Calculated properties

Al(CH3)ClI adsorbed on Al-terminated γ-TiAl(110); rev-vdW-DF2 (remark: some starts fell apart, so it may be short-lived); zero-point energy change on adsorption 0 eV; net Bader charge on the adsorbate -1.05 e; work function change on adsorption (one adsorbate per 1.37 nm²) 0.44 eV; highest harmonic wavenumber of the adsorbate 3010 cm-1
splitting of NbI(g) into atomic niobium and atomic iodine; B2GP-PLYP-D3(BJ)//ωB97X-D3(BJ) (remark: not checked against measurements; includes a large, rough spin-orbit shift); bond dissociation energy at 0 K 3.36 eV
CaZnSn (P63/mmc), r2SCAN structure; r2SCAN + spin-orbit coupling; mean Fermi velocity 5.49 ×10⁵ m/s
oxygen-vacancy–hydrogen complex near the interface of an amorphous Al2O3 film on amorphous InGaZn4O7, at a depth of 0.4 Å in amorphous Al2O3 from interface 2; hybrid DFT (HSE06) (remark: one site in one model; the passivant doesn't stay bonded at the defect); net spin moment (charge state +1) 0.00 μB; length of the H atom's shortest bond, to O (charge state +1) 0.968 Å; intrinsic atomic orbital (IAO) charge of the H atom (charge state +1) 0.38 e
F-covered TiN(100) surface with N/Ti termination (atomic F adlayer), slab cell with a surface area of 1.07 nm²; r2SCAN+rVV10//rev-vdW-DF2 (remark: not checked against measurements; the surface itself rearranges; may be far too high, as forms that rebuild the surface were set aside); mean formation energy per adsorbate (17.7 per nm², against F2(g)) -3.59 eV
clean (0001) surface of cobalt in comparison with amorphous SiO2 bearing 4.1 OH per square nanometer, initial uptake of MoCl5 with no inhibitor, precursor gas at 10 Pa; transition-state theory on optB88-vdW//r2SCAN+rVV10 (no better than guessing on published processes) (remark: r2SCAN+rVV10 missed its lab check on sticking probabilities; first steps on ideal surfaces, not a film's selectivity; one patch of a glass that a learned potential made; the slab has a lower form; this approach missed its lab check on selectivity; uptake on Co(0001) may be too high; uptake on SiO2 may be too low); log10 of the uptake rate on Co(0001) over that on SiO2 (250 °C) 0.0; log10 of the uptake rate on Co(0001) over that on SiO2 (400 °C) 0.4; log10 of the uptake rate on Co(0001) over that on SiO2 (550 °C) 1.0
the gas-phase dissociative ionization e⁻ + PMe2(NHMe) → PMe2 + NHMe⁺ (rearranged) + 2 e⁻; r2SCAN-D4//ωB97X-D3(BJ) (remark: not checked against measurements); thermochemical threshold energy at 0 K 9.08 eV
amorphous InGaZnO4 surface at a coverage of 6.9 OH per nm², Cl atom (in ClH2Si; bonded to Si) of reacted SiH2Cl2 (split into ClH2Si (on O) and Cl (on Ga)), adsorption density 0.86 nm⁻²; PBEsol ΔSCF on r2SCAN+rVV10 geometries (remark: not checked against measurements; one small patch, and a learned potential made the glass; the surface is metastable, as it has a lower form; other products may be lower); core-level Cl 2p3/2 binding-energy shift (relative to Cl bonded to Si in gaseous SiH2Cl2) -1.93 eV